Crystal	Space group	Theory	Result
Mn<sub>3</sub>AsO<sub>8</sub>	#186	r²SCAN+U	quadrupole coupling size (As) 9.83 MHz; highest NQR line (As) 4.91 MHz
Cs<sub>2</sub>LiCdSb<sub>2</sub>	#72	r²SCAN+rVV10	nearest neighbours (Cd–Sb) 2.91 Å; nearest neighbours (Li–Sb) 2.93 Å; nearest neighbours (Cs–Sb) 3.81 Å
Rb<sub>2</sub>NaPdF<sub>6</sub>	#139	r²SCAN	hole mass (in the ab plane) 35 m_e; hole mass (along c) 6.9 m_e
SrNi<sub>2</sub>Te<sub>3</sub>O<sub>8</sub>Cl<sub>2</sub>	#14	r²SCAN+U+rVV10	mean electron effective mass 5.20 m_e